Computed values

Calculations on C_i migration in ordered ferroelectric HfZrO4 (-2 charge state) with r2SCAN (remark: this method missed its lab check) yield a migration energy Em parallel to [1 0 0] of 1.27 eV.
With CCSD(T) embedded in RPA+, we obtain for Fe_i migration in tetragonal SnO (+1 charge state, unpaired electrons: 3) (remark: The program warned of embedding_open_shell_cut; this method missed its lab check) an Em in the (0 0 1) plane of 0.48 eV.